DFT results

Ti₂RhC in R3̄m, (112̄0) slab, 5.9 Å slab | HSE12 | theoretical band gap 0.00 eV
BeZnSe₂ in Pmc2₁, (010) slab, 19.8 Å slab | HSE06 | theoretical band gap 3.39 eV
HfTaSe₂Te₂ in P2/m | optB88-vdW | theoretical band gap 0.00 eV
CoCu₆Al in R3̄m, (112̄0) slab, 6.0 Å slab | HSE06 | theoretical band gap 0.00 eV
Sc6As2PSb3 in C2/m | optB88-vdW | theoretical band gap 0.00 eV
Mg₃Pt₇ in C2/m | HISS | theoretical band gap 0.00 eV
Hf₂VS₄Te₂ in C2/m | rev-vdW-DF2 | theoretical band gap 0.00 eV
Ti₃C in Immm, (010) slab, 12.5 Å slab | BLYP | theoretical band gap 0.00 eV
Rb₂PdSSe in Imm2 | HSE06 | theoretical band gap 2.07 eV
Sb₂AsS₂ in C2/m, freestanding sheet, 3 monolayers | HSE06+D3 | theoretical band gap 1.08 eV
Li₂MnTeO₆ in C2 | HISS | theoretical band gap 4.66 eV
Cu₂GeS₂Te in Imm2, (100) slab, 7.8 Å slab | LDA | theoretical band gap 0.45 eV
NbPd₂Al₃ in P4/mmm, (101) slab, 5.6 Å slab | HSE06 | theoretical band gap 0.00 eV
PtBi2Se in R-3m | HSE06 | theoretical band gap 0.00 eV
TaO in Pm-3m, (110) surface, 9.9 Å film | HSE06 | theoretical band gap 0.00 eV
SbGaO₂S in P4mm | r²SCAN0 | theoretical band gap 2.68 eV